First-principles data

| compound | space group | system | theory | result |
|---|---|---|---|---|
| Ge2Pd | Pnnm | (011) surface plane | r2SCAN+rVV10 | work function 4.6 eV |
| HfLa3Sb5 | P63/mcm | (21-30) surface plane | r²SCAN | surface energy 0.7 J/m² |
| Hf4HgRh | P4/mmm | - | r²SCAN | volume 20 Å³ per atom |
| Cu2Ga2Te3Se | C2 | - | r2SCAN+rVV10 | formation energy -0.4 eV per atom |
| GaGeO3 | P-31m | temperature: 300, mass of: Ga, mass: 280.0 | Boltzmann equation in the hybrid HSE06, with Ga's mass set to 280 | share of the lattice thermal conductivity that is tunnelling between modes at 300 K by the Boltzmann equation in HSE06, with one element's mass changed 1.43 %; share of the heat-carrying phonons' scattering that is by four-phonon collisions at 300 K by the Boltzmann equation in HSE06, with one element's mass changed 3.9 %; free path beyond which half of the heat is carried at 300 K by the Boltzmann equation in HSE06, with one element's mass changed 467.3 nm; lattice thermal conductivity along a at 300 K by the Boltzmann equation in HSE06, with one element's mass changed 22.31 W/(m K); lattice thermal conductivity along b at 300 K by the Boltzmann equation in HSE06, with one element's mass changed 22.31 W/(m K); lattice thermal conductivity along c at 300 K by the Boltzmann equation in HSE06, with one element's mass changed 16.05 W/(m K) |
| ordered CaMg0.5Zn0.5 | Cmcm | - | r2SCAN, from the optical spectrum | plasma energy of the free electrons 4.19 eV |
| O4TiV2 | Fd-3m | (310) surface plane | r2SCAN+rVV10 | surface energy 1.9 J/m² |
| BrIn5Se5 | Pmn21 | - | r²SCAN | bulk modulus 32 GPa |
| LuP2Ru2 | I4/mmm | - | r²SCAN | spin polarisation of the current, negative for the minority spin 0.00 %; lowest plasma frequency of any direction 3.81 eV; highest plasma frequency of any direction 5.36 eV; resistivity times mean free path 15.9 10⁻¹⁶ Ω m²; resistivity times mean free path, along the best axis 11.5 10⁻¹⁶ Ω m²; resistivity times mean free path, along the worst axis 19.6 10⁻¹⁶ Ω m² |
| BaO8V3 | P21/m | - | Slack's formula on r2SCAN+U's elastic constants | lattice thermal conductivity at 300 K by Slack's formula 1.7 W/(m K) |
| O6SrV2 | Pnma | - | strained cells' levels (r2SCAN, without spin-orbit coupling) | electrons' deformation potential 0.7 eV |
| Bi3TeY4 | R-3m | - | r2SCAN+rVV10 | computed band gap 0.0 eV |